Within r2SCAN, Hf7O8N4 (space group P-1, #2) is found to have a density of 10.46 g/cm^3, a ΔE vs. competing phases of 58 meV atom⁻¹ and a cohesive energy per atom of 7.61 eV per atom.

calcium zirconium sulfide (space group C2/m, #12) was studied in r2SCAN+rVV10, where its density equals 3.14 g/cm^3 and its cohesive energy per atom equals 5.50 eV per atom.

Within r2SCAN+rVV10, Mg9Zn2O10(OH)F (space group P21/m) is found to have a density of 4.05 g/cm^3, a ΔE vs. competing phases of 33 meV atom⁻¹ and a cohesive energy per atom of 4.97 eV per atom.

Experiment gives TiNiGe (Pnma) a density of 7.11 g/cm³ (NiTiSi type, 293 K, X-ray density, X-ray diffraction). Within r2SCAN, TiNiGe (space group Pnma, #62) is found to have a density of 7.24 g/cm^3, a cohesive energy per atom of 5.11 eV per atom and a D(E_F) of 0.118 per eV per atom.

Within r2SCAN+rVV10, CsAsO3 (space group P21/c) is found to have a density of 4.32 g/cm^3, a ΔE vs. competing phases of -12 meV atom⁻¹ and a cohesive energy per atom of 4.20 eV per atom.

Within r2SCAN, Ca7SnNb8F48 (space group Cm, #8) is found to have a density of 2.83 g/cm^3, a ΔE vs. competing phases of 53 meV atom⁻¹ and a cohesive energy per atom of 5.26 eV per atom.

Li2MgGa4Te8 (space group P1, #1) was studied in r2SCAN, where its density equals 4.73 g/cm^3, its ΔE vs. competing phases equals 5 meV atom⁻¹ and its cohesive energy per atom equals 2.96 eV per atom.

Within r2SCAN, SrPtSb (space group P-6m2) is found to have a density of 8.29 g/cm^3, a ΔE vs. competing phases of 6 meV atom⁻¹, a cohesive energy per atom of 4.42 eV per atom and a D(E_F) of 0.46 per eV per atom.

SrCa2SiO5 (space group P21/c, #14) was studied in r2SCAN, where its density equals 3.68 g/cm^3, its ΔE vs. competing phases equals 27 meV atom⁻¹ and its cohesive energy per atom equals 6.02 eV per atom.

Within r2SCAN, Na2SiTe3 (space group P42/mcm, #132) is found to have a density of 3.36 g/cm^3 and a cohesive energy per atom of 2.73 eV per atom.

Ir5Be3Si2 (space group R-3m, #166) was studied in r2SCAN, where its density equals 14.94 g/cm^3, its ΔE vs. competing phases equals 3 meV atom⁻¹, its cohesive energy per atom equals 6.39 eV per atom and its D(E_F) equals 0.10 per eV per atom.

Within r2SCAN, MgNiGa (space group P4/nmm, #129) is found to have a density of 5.36 g/cm^3, a ΔE vs. competing phases of 106 meV atom⁻¹, a cohesive energy per atom of 3.34 eV per atom and a D(E_F) of 0.51 per eV per atom.

Within r2SCAN+rVV10, sodium bismuth sulfide (space group C2/c, #15) is found to have a density of 5.27 g/cm^3, a ΔE vs. competing phases of 8 meV atom⁻¹ and a cohesive energy per atom of 3.34 eV per atom.

Measurements on ZrCu (amorphous) find a density of 7.3 g/cm³. ZrCu (space group Cmcm) was studied in r2SCAN, where its density equals 7.39 g/cm^3, its ΔE vs. competing phases equals 31 meV atom⁻¹, its cohesive energy per atom equals 4.93 eV per atom and its D(E_F) equals 0.89 per eV per atom.

Within r2SCAN, BaBeO2 (space group R-3c) is found to have a density of 4.86 g/cm^3 and a cohesive energy per atom of 5.77 eV per atom.

Within r2SCAN, NiSn (space group P63/mmc) is found to have a density of 8.67 g/cm^3, a ΔE vs. competing phases of -3 meV atom⁻¹, a cohesive energy per atom of 4.17 eV per atom and a D(E_F) of 0.48 per eV per atom.

In the lab, NbGe2 (P6222) shows a density of 8.295 g/cm³ (CrSi2 type, X-ray density). Within r2SCAN, C40 niobium digermanide is found to have a density of 8.15 g/cm^3, a ΔE vs. competing phases of -35 meV atom⁻¹, a cohesive energy per atom of 5.05 eV per atom and a D(E_F) of 0.47 per eV per atom.

Within r2SCAN, TaNbInC (space group P63/mmc) is found to have a density of 10.30 g/cm^3, a ΔE vs. competing phases of 7 meV atom⁻¹, a cohesive energy per atom of 6.59 eV per atom and a D(E_F) of 0.38 per eV per atom.

Within r2SCANh, Ca15Sc(BO3)(SeO3)15 (space group P1) is found to have a density of 3.92 g/cm^3 and a ΔE vs. competing phases of 16 meV atom⁻¹.

Ti3Sn7O20 (space group Cmmm) was studied in r2SCAN, where its density equals 6.18 g/cm^3, its ΔE vs. competing phases equals 30 meV atom⁻¹ and its cohesive energy per atom equals 5.37 eV per atom.

Bi2Se (space group P-3m1) was studied in PBEsol, where its density equals 8.94 g/cm^3 and its D(E_F) equals 0.15 per eV per atom.

When AlAsO4 (alarsite, P3121) is measured, the density is 3.32 g/cm³. aluminium arsenate (space group P2/c, #13) was studied in r2SCAN, where its density equals 5.22 g/cm^3, its ΔE vs. competing phases equals 34 meV atom⁻¹ and its cohesive energy per atom equals 5.11 eV per atom.

Cu2HfTe4 (space group R-3m) was studied in r2SCAN+rVV10, where its density equals 7.17 g/cm^3, its ΔE vs. competing phases equals 63 meV atom⁻¹, its cohesive energy per atom equals 3.96 eV per atom and its D(E_F) equals 0.35 per eV per atom.

When CaAl2O4 (P21/c) is measured, the density is 2.98 g/cm³. Within r2SCAN, calcium ferrite-type CaAl2O4 (space group Pnma, #62) is found to have a density of 3.99 g/cm^3, a ΔE vs. competing phases of 31 meV atom⁻¹ and a cohesive energy per atom of 6.24 eV per atom.